Computed values

Compound  System  Functional  Remark  H-C distance at the transition state (a bond that the reaction forms) [Å]  Al-O distance at the transition state (a bond that the reaction forms) [Å]  O-H distance at the transition state (a bond that the reaction breaks) [Å]  Al-C distance at the transition state (a bond that the reaction breaks) [Å]  Lower bound on the transition state's imaginary frequency [cm-1]  Zero-point correction to the transition-state energy (relative to the separated reactants) [eV]
amorphous SiO2 with 4.1 OH per nm²  reaction O-H* + AlEt3 → O-AlEt2* + C2H6 (AlEt3 = triethylaluminium), 1.45 nm² cell  r²SCAN+rVV10  one patch of a glass that a learned potential made; the slab has a lower form  1.54  2.93  1.13  2.09  464  -0.02